| formula | symmetry | case | functional | result |
|---|---|---|---|---|
| CaZn2 | Imma | - | r2SCAN | r²SCAN adhesion energy per unit area on aluminum (111) 1.17 J/m^2; interfacial energy with Al(111) (r2SCAN) 0.46 J/m^2; wetting ratio Wad/2γ with Al(111) (r²SCAN) 0.619 |
| Sc2CuAl3 | R-3m | - | r2SCAN | r²SCAN adhesion energy per unit area on aluminum (111) 2.17 J/m^2; wetting ratio Wad/2γ with Al(111) (r²SCAN) 1.149 |
| YMnC2 | Cmcm | - | r2SCAN | r²SCAN adhesion energy per unit area on aluminum (111) 0.99 J/m^2; interfacial energy with Al(111) (r2SCAN) 1.40 J/m^2; wetting ratio Wad/2γ with Al(111) (r²SCAN) 0.523 |
| C40 niobium disilicide | P6222 | - | r2SCAN | r²SCAN adhesion energy per unit area on aluminum (111) 2.78 J/m^2; interfacial energy with Al(111) (r2SCAN) 0.56 J/m^2; wetting ratio Wad/2γ with Al(111) (r²SCAN) 1.47 |
| Y6C3Se2 | C2/m | - | r2SCAN | r²SCAN adhesion energy per unit area on aluminum (111) 1.17 J/m^2 |
| La6In2C | Fm-3m | - | r2SCAN | r²SCAN adhesion energy per unit area on aluminum (111) 1.73 J/m^2; interfacial energy with Al(111) (r2SCAN) -0.06 J/m^2; wetting ratio Wad/2γ with Al(111) (r²SCAN) 0.916 |
| AlB2-type thorium disilicide | - | - | r2SCAN | r²SCAN adhesion energy per unit area on aluminum (111) 1.18 J/m^2; interfacial energy with Al(111) (r2SCAN) 0.71 J/m^2; wetting ratio Wad/2γ with Al(111) (r²SCAN) 0.63 |
| GaTi3N2 | P63/mmc | partner: Al(111), face: (0 0 1) | r2SCAN | r²SCAN adhesion energy per unit area on aluminum (111) 4.24 J/m^2 |